Calculated properties

At the scalar-relativistic r2SCAN level, the O + La system (two neutral atoms in free space) (lowest electronic state found, the interaction energy over the bare nuclei's repulsion) (remark: not checked against measurements) shows a screening function φ(0.2 Å) of 0.247, a screening function φ(0.25 Å) of 0.190, a screening function φ(0.3 Å) of 0.150, a screening function φ(0.4 Å) of 0.0992, a screening function φ(0.45 Å) of 0.0804 and a screening function φ(0.5 Å) of 0.0655. At the rev-vdW-DF2 level, V_Pt defect in a suspended 1T-PtSe$_{2}$ monolayer (remark: depends on the cell's size; not checked against measurements) shows a ΔH$_{f}$(q = 0) vs fcc Pt of 3.13 eV, a formation energy of the neutral defect under Pt-rich conditions of 3.13 eV and a formation energy of the neutral defect under Se-rich conditions of 2.25 eV.